{"formula": "gas-phase reaction CH3CH(CH3)NCHCHO → CH3C(CH3)NCHCHO + H", "xc": "optB88-vdW//PBE0-D3(BJ)", "remark": "not checked against measurements", "reaction enthalpy at 298 K [kJ/mol]": 296.4}
{"formula": "InGaZnO4 in the amorphous phase", "case": "In atom (bonded to 5 O; 3.49 Å from the defect) at an O vacancy (charge +2; the missing O was bonded to 2 Ga and 1 Zn; nearest metals Zn at 1.6 Å, Ga at 2.3 Å, Ga at 2.3 Å, Ga at 2.6 Å and Ga at 3.2 Å)", "xc": "LAK on r²SCAN geometries", "remark": "such values missed their lab check, which had only other elements; a learned potential made the glass", "quadrupole coupling C_Q of ¹¹⁵In [MHz]": 145}